[LAK on r²SCAN geometries] amorphous In-Ga-Zn oxide (In:Ga:Zn = 3:1:2), In atom (bonded to 6 O; to 5 O without the defect; 3.86 Å from the defect) at an O vacancy (charge +2; the missing O was bonded to 1 In, 2 Ga and 1 Zn; nearest metals Zn at 2.2 Å, Ga at 2.3 Å, Ga at 2.4 Å, In at 2.5 Å and Zn at 3.4 Å) (remark: such values missed their lab check, which had only other elements; a learned potential made the glass): quadrupole coupling C_Q of ¹¹⁵In = -205 MHz